At the rev-vdW-DF2 level, InS3Si (#12) shows a calculated bandgap of 1.39 eV. According to DFT-LDA, Bi2S2Te (R-3m) has an effective mass of electrons of 0.15 m_e. According to PBEsol+DMFT, a (001)-oriented surface of Ni4P2Ta (#136) (5.2 Å thick film) has a largest paramagnetic-state d-shell local moment at long times of 0.109 Bohr magnetons, a max. d-shell μ_inst of 1.002 Bohr magnetons and a mass enhancement factor of 1.362. According to MS1, a Zr_In center (next to 2 S and 2 Se) in AgIn5S4Se4 (#111) (on 1 of 10 sublattice sites) (remark: doubtful: it includes the strain energy of another functional's geometry) has an energy of substitution of -1.21 eV.